DFT results

## NiAs-type SnCu, [0001] axis strained uniaxially by -4.5%
PBE results
lowest optical phonon at the zone centre (negative if imaginary): 108.5 cm⁻¹

## Z-phase NbCrN, (001)-plane biaxial strain: -0.5%
PBE results
lowest optical phonon at the zone centre (negative if imaginary): 136.6 cm⁻¹

## trigonal hafnium(IV) telluride (P-3m1, #164), [1-100] axis strained uniaxially by -3%
PBE+D3(BJ) results
lowest optical phonon at the zone centre (negative if imaginary): 103.4 cm⁻¹

## rhombohedral magnesium titanium tin oxide Mg2TiSnO6 (R3, #146)
MACE-MPA-0 (machine-learned potential) results
lowest optical phonon at the zone centre (negative if imaginary): 170.7 cm⁻¹

## trigonal vanadium(IV) selenide (P-3m1, #164)
LDA results
remark: not the ground state
lowest optical phonon at the zone centre (negative if imaginary): 150.7 cm⁻¹

## tetragonal intermetallic Mn3Cu3CdAl5 (P4mm, #99)
MACE-MPA-0 (machine-learned potential) results
lowest optical phonon at the zone centre (negative if imaginary): 56.74 cm⁻¹

## hexagonal ordered Ge0.75Si0.25 (P63mc, #186)
PET-OMat-S (machine-learned potential) results
lowest optical phonon at the zone centre (negative if imaginary): 52.51 cm⁻¹

## tetragonal niobium monophosphide (I41md, #109), [110] axis strained uniaxially by -2%
PBEsol results
lowest optical phonon at the zone centre (negative if imaginary): 187.7 cm⁻¹

## hexagonal barium lanthanum zinc germanide BaLaZn2Ge2 (P-6m2, #187)
MACE-MPA-0 (machine-learned potential) results
lowest optical phonon at the zone centre (negative if imaginary): 63.87 cm⁻¹

## cubic potassium rhenium sulfide KRe2S6 (Fd-3m, #227)
MACE-MPA-0 (machine-learned potential) results
lowest optical phonon at the zone centre (negative if imaginary): -131.8 cm⁻¹

## monoclinic intermetallic TaW3Mo3 (Cm, #8)
EAM (force field) results
lowest optical phonon at the zone centre (negative if imaginary): 88.48 cm⁻¹

## orthorhombic ordered Si0.125Ge0.875 (Amm2, #38), [010] axis strained uniaxially by +1%
Tersoff (force field) results
lowest optical phonon at the zone centre (negative if imaginary): 109.7 cm⁻¹

## tetragonal intermetallic CoAgAl2 (P4/mmm, #123), -3% biaxial (001) strain at constant perpendicular cell length
PBEsol results
lowest optical phonon at the zone centre (negative if imaginary): 104.2 cm⁻¹

## trigonal ordered Cd0.5Zn0.5Se0.5Te0.5 (P3m1, #156)
PBE results
lowest optical phonon at the zone centre (negative if imaginary): 38.38 cm⁻¹

## rhombohedral LaAlO3 (R-3c), +0.75% uniaxial strain along [11-20]
PBEsol results
lowest optical phonon at the zone centre (negative if imaginary): 46.89 cm⁻¹

## trigonal ordered Mg0.5Zn0.5Te (P3m1, #156)
LDA results
lowest optical phonon at the zone centre (negative if imaginary): 35.78 cm⁻¹

## Y2CdS4 thiospinel, +1% biaxial (001) strain at constant perpendicular cell length
r2SCAN results
lowest optical phonon at the zone centre (negative if imaginary): 62.25 cm⁻¹
mean electronic relative permittivity: 5.488
long-wavelength refractive index (mean over directions): 2.343

## wurtzite boron monophosphide
RPBE results
lowest optical phonon at the zone centre (negative if imaginary): 214.0 cm⁻¹

## Ge2Si (C2/m), -0.5% biaxial strain in the (001) plane
PBEsol results
lowest optical phonon at the zone centre (negative if imaginary): 81.33 cm⁻¹

## cubic cadmium tantalum oxide CdTaO3 (Pm-3m, #221), cell parameters taken from HgTaO3
PBE results
lowest optical phonon at the zone centre (negative if imaginary): 51.51 cm⁻¹

## K4As3 (Cmcm)
PET-OMat-S (machine-learned potential) results
lowest optical phonon at the zone centre (negative if imaginary): 36.89 cm⁻¹

## orthorhombic ordered Sn0.5Ge0.5O2 (Cmmm, #65), +2.4% uniaxial deformation along [010], cell otherwise fixed
r2SCAN results
lowest optical phonon at the zone centre (negative if imaginary): 139.7 cm⁻¹

## CdCl2-type nickelous chloride (R-3m, #166)
LDA results
lowest optical phonon at the zone centre (negative if imaginary): 186.7 cm⁻¹

## argutite (germanium(IV) oxide), (001)-plane biaxial strain: +0.5%
PBE results
lowest optical phonon at the zone centre (negative if imaginary): 152.6 cm⁻¹

## Cu2ScGaO4 (P-3m1), at 3 GPa
PBEsol results
lowest optical phonon at the zone centre (negative if imaginary): 40.34 cm⁻¹

## tetragonal Rb2CaH2Cl2 (P4/mmm, #123)
LDA results
lowest optical phonon at the zone centre (negative if imaginary): 43.74 cm⁻¹

## WO3 (P4/nmm)
PBE results
lowest optical phonon at the zone centre (negative if imaginary): -161.9 cm⁻¹

## tetragonal Ca2SbTaO6 (I4/m, #87)
PET-OMat-S (machine-learned potential) results
lowest optical phonon at the zone centre (negative if imaginary): -186.0 cm⁻¹

## tetragonal intermetallic Mn2Cu3Ni3 (P4mm, #99)
PET-OMat-S (machine-learned potential) results
lowest optical phonon at the zone centre (negative if imaginary): 138.5 cm⁻¹

## tetragonal ordered GeZr0.5Ti0.5O3 (P4mm, #99)
MACE-MPA-0 (machine-learned potential) results
lowest optical phonon at the zone centre (negative if imaginary): -173.4 cm⁻¹

## rhombohedral yttrium molybdenum oxide Y6MoO12 (R-3, #148)
MACE-MPA-0 (machine-learned potential) results
lowest optical phonon at the zone centre (negative if imaginary): 98.12 cm⁻¹

## 1T-VTe2 (P-3m1)
PBE+D3(BJ) results
lowest optical phonon at the zone centre (negative if imaginary): 108.7 cm⁻¹